Simulation summary

Compound & Symmetry & Method & Remark & Result \\
\hline
Y$_{2}$ScAgN & P4/mmm & r²SCAN & - & mean interband ε2 from 800 to 2500 nm 19 \\
HfTiAu6 & Pmm2 & r²SCAN & metallic, and in good metals electrons carry most of the heat & bulk over shear modulus 3.13; longitudinal sound speed 3.74 km/s; transverse sound speed 1.77 km/s; mean sound speed 1.99 km/s; Debye temperature 229 K; minimum lattice thermal conductivity 0.60 W/(m K) \\
pyrochlore neodymium stannate & - & r²SCAN & - & field gradient Vzz (Sn) 6.83 ×10²¹ V/m²; field gradient's asymmetry (Sn) 0.00 \\
LaAs$_{2}$P & Pm & r²SCAN & - & elastic constant (C46) -3.0 GPa \\